Calculations on K2Cu2MnCdS4 (P-4m2, no. 115) (2 + 2 superlattice) with GGA-PBEsol yield a highest spin moment of any atom of 3.961 μ_B.